DFT results

Crystal  System  Theory  Remark  (σ_max − σ_max,bulk)/σ_max,bulk, bulk pulled the same way in its primitive cell [%]
[11̄00] symmetric tilt grain boundary with (112̄2) boundary plane in hcp Ru  tensile loading along the GB normal, 0 K, lateral cell constrained, 44 sites, minimum in-plane width 4.7 Å, GBs 13 Å apart  RPBE  not checked against measurements; the boundary gave way in part first, so it may depend much on the loading steps  -21.1
(0001) twin boundary in WC-type TaN  tensile loading along the GB normal, 0 K, lateral cell constrained, 16 sites, minimum in-plane width 2.9 Å, GBs 11 Å apart  DFT-PBEsol  not checked against measurements  -24.3